Calculated properties

wurtzite aluminum nitride, substitutional Li on the Al site neighboring substitutional Ti on the Al site, lowest-energy configuration for each charge state by r2SCAN meta-GGA (remark: not checked against measurements) => lowest principal elastic dipole moment at charge 0 (positive sign: defect expands the lattice) 1.9 eV, intermediate eigenvalue of the elastic dipole tensor in charge state 0 (positive for lattice expansion) 10.8 eV, maximum eigenvalue of the elastic dipole tensor Pij for q = 0 (positive = expansive) 11.0 eV
4H-silicon carbide, H interstitial defect, lowest-energy configuration for each charge state by DD-r²SCAN (remark: not checked against measurements) => min eig(Pij), elastic dipole tensor, q = -1, EF − E_VBM = 0 (positive for expansion) 2.2 eV, elastic dipole P_mid (intermediate eigenvalue, positive for outward expansion of the crystal), charge -1, EF = VBM 2.2 eV, largest principal value of the elastic dipole tensor in charge state -1 with the Fermi level at the VBM (positive for lattice expansion) 7.0 eV
sapphire (alumina), substitutional Bi on the Al site, lowest-energy configuration for each charge state by DD-r²SCAN (remark: not checked against measurements) => lowest principal elastic dipole moment at charge 0 (positive sign: defect expands the lattice) 18.7 eV, intermediate eigenvalue of the elastic dipole tensor in charge state 0 (positive for lattice expansion) 33.8 eV, maximum eigenvalue of the elastic dipole tensor Pij for q = 0 (positive = expansive) 33.8 eV
diamond-cubic Ge in Fd-3m, Cr on Ge's site, in its lowest form at each charge by r2SCAN meta-GGA => min eig(Pij), elastic dipole tensor, q = -2, EF − E_VBM = 0 (positive for expansion) -0.6 eV, elastic dipole P_mid (intermediate eigenvalue, positive for outward expansion of the crystal), charge -2, EF = VBM 5.2 eV, largest principal value of the elastic dipole tensor in charge state -2 with the Fermi level at the VBM (positive for lattice expansion) 5.2 eV
bcc tungsten, O interstitial defect, most stable configuration on the diffusion path by RPBE (remark: the same calculation in PBEsol missed its lab check) => lowest principal elastic dipole moment (positive sign: defect expands the lattice) 17.5 eV, intermediate eigenvalue of the elastic dipole tensor (positive for lattice expansion) 18.4 eV, P1 (elastic dipole principal values ordered P1 ≥ P2 ≥ P3, positive for dilatation of the crystal) 18.4 eV
zinc-blende SiGe, substitutional Ag on the Si site, ordered alloy, lowest-energy configuration for each charge state by r2SCAN meta-GGA (remark: the spin is unsure; not checked against measurements) => min eig(Pij), elastic dipole tensor, q = +1, EF − E_VBM = 0 (positive for expansion) -1.3 eV, elastic dipole P_mid (intermediate eigenvalue, positive for outward expansion of the crystal), charge +1, EF = VBM 6.5 eV, largest principal value of the elastic dipole tensor in charge state +1 with the Fermi level at the VBM (positive for lattice expansion) 6.5 eV
silicon-I, substitutional Al atom neighboring a substitutional Al atom, lowest-energy configuration for each charge state by r2SCAN meta-GGA => lowest principal elastic dipole moment at charge 0 (positive sign: defect expands the lattice) -1.9 eV, intermediate eigenvalue of the elastic dipole tensor in charge state 0 (positive for lattice expansion) 11.6 eV, maximum eigenvalue of the elastic dipole tensor Pij for q = 0 (positive = expansive) 11.6 eV
wurtzite GaN in P63mc, As on N's site next to B on Ga's site, in its lowest form at each charge by r2SCAN meta-GGA (remark: not checked against measurements) => min eig(Pij), elastic dipole tensor, q = +1, EF − E_VBM = 0 (positive for expansion) 4.5 eV, elastic dipole P_mid (intermediate eigenvalue, positive for outward expansion of the crystal), charge +1, EF = VBM 6.3 eV, largest principal value of the elastic dipole tensor in charge state +1 with the Fermi level at the VBM (positive for lattice expansion) 8.3 eV
β-silicon nitride, substitutional Mn on the Si site, lowest-energy configuration for each charge state by HSE06 hybrid DFT (remark: the supercell may bias an open shell's anisotropy; not checked against measurements) => min eig(Pij), elastic dipole tensor, q = -1, EF − E_VBM = 0 (positive for expansion) 7.0 eV, elastic dipole P_mid (intermediate eigenvalue, positive for outward expansion of the crystal), charge -1, EF = VBM 14.6 eV, largest principal value of the elastic dipole tensor in charge state -1 with the Fermi level at the VBM (positive for lattice expansion) 15.4 eV
beta-gallium oxide, H interstitial defect neighboring interstitial O, lowest-energy configuration for each charge state by DD-r²SCAN (remark: not checked against measurements) => min eig(Pij), elastic dipole tensor, q = -1, EF − E_VBM = 0 (positive for expansion) 14.5 eV, elastic dipole P_mid (intermediate eigenvalue, positive for outward expansion of the crystal), charge -1, EF = VBM 21.0 eV, largest principal value of the elastic dipole tensor in charge state -1 with the Fermi level at the VBM (positive for lattice expansion) 21.6 eV
monoclinic zirconia in No. 14, substitutional F on the O site neighboring substitutional Si on the Zr site, lowest-energy configuration for each charge state by r2SCAN meta-GGA (remark: not checked against measurements) => min eig(Pij), elastic dipole tensor, q = +1, EF − E_VBM = 0 (positive for expansion) -11.0 eV, elastic dipole P_mid (intermediate eigenvalue, positive for outward expansion of the crystal), charge +1, EF = VBM -9.4 eV, largest principal value of the elastic dipole tensor in charge state +1 with the Fermi level at the VBM (positive for lattice expansion) 5.0 eV
polar orthorhombic hafnium oxide in No. 29, substitutional Mg on the Hf site neighboring substitutional Si on the Hf site, lowest-energy configuration for each charge state by r2SCAN meta-GGA (remark: not checked against measurements) => min eig(Pij), elastic dipole tensor, q = -2, EF − E_VBM = 0 (positive for expansion) -10.2 eV, elastic dipole P_mid (intermediate eigenvalue, positive for outward expansion of the crystal), charge -2, EF = VBM -4.5 eV, largest principal value of the elastic dipole tensor in charge state -2 with the Fermi level at the VBM (positive for lattice expansion) 6.0 eV